Simulation summary

amorphous InGaZnO4, O atom (neighbours Zn at 1.89 Å (which has 4 O), In at 2.22 Å (6 O), In at 2.23 Å (6 O), In at 2.27 Å (6 O)), undefected host, quenched structure no. 8, broadening width 1 eV, energies corrected to reproduce the experimental peak in ZnO; r²SCAN with a full core hole (remark: such values missed their lab check; a learned potential made the glass); O K-edge absorption onset at a cross section of 0.25 Mb: 532.01 eV; centre of gravity of the oxygen K-edge X-ray absorption spectrum over 528–548 eV: 538.07 eV; O K-edge NEXAFS peak position (1st of 4): 534.0 eV; O K-edge NEXAFS peak energy (2nd peak out of 4): 538.1 eV; O K-edge XANES peak position (peak 3 of 4): 540.9 eV; O K-edge NEXAFS peak position (4th of 4): 545.7 eV